| crystal | symmetry | case | functional | remark | result |
|---|---|---|---|---|---|
| RbCdSbCl₆ | P312 | - | DFT-PBEsol | - | elastic modulus C44 5.96 GPa; ν_H 0.341; polycrystalline longitudinal sound velocity 2.621 km/s; isotropic aggregate V_S 1.289 km/s; Θ_D (elastic) 135.1 K |
| OsRuFe₂P₈ | C2/m | - | hybrid DFT (HSE06) | - | ρ_calc 6.706 g/cm³; average nearest-neighbor distance ⟨d_NN⟩ 2.249 Å; cell parameter a 9.982 Å; b 5.605 Å; lattice parameter c 7.608 Å; conventional unit cell angle β 130.8 ° |
| CaYAgIn | F-43m | - | DFT-PBEsol | - | cell volume per atom 24.9 A^3/atom |
| MoAs2 | C2/m | -1.6% biaxial strain in the (001) plane | DFT (r2SCAN) | - | longest As–neighbour distance in the first coordination sphere 2.910 Å; relative change in the (001) interplanar spacing 1.007 % |
| Ca₂AgAuO₄ | C2/m | - | DFT-PBEsol | - | mean distance between the calcium site and the 6 closest atoms 2.414 Å |
| SrFeF₆ | R3̄ | - | r²SCAN+rVV10 | - | cell volume per atom 13.8 A^3/atom |
| HgGeS | P3m1 | +2.4% biaxial strain in the (0001) plane | DFT (LDA) | doubtful: it relaxed to a cell whose proportions differ from the given one's by over 8% | cell volume per atom 21.7 A^3/atom |
| ScGaAl2N4 | Pmm2 | -1% biaxial strain in the (001) plane | DD-RSH-CAM | - | calculated energy band gap 4.50 eV |
| Cu₃SbS₄ | P4̄3m | - | PET-OMAD-S (machine-learned potential) | - | bulk modulus B_0 77 GPa |
| SrAlAuS₃ | Cmcm | - | DFT (r2SCAN) | - | cell volume per atom 22.1 A^3/atom |
| MoAl₅ | P6̄2m | - | HISS | - | density of states N(E) averaged over approximately E_F ± 0.2 eV 0.405 states/eV per atom |
| B2 RhAl | - | -2% (110) biaxial strain | GW (G0W0 from PBEsol) | - | density of states N(E) averaged over approximately E_F ± 0.2 eV 0.232 states/eV per atom; average electron speed at the Fermi level 5.701 10⁵ m/s |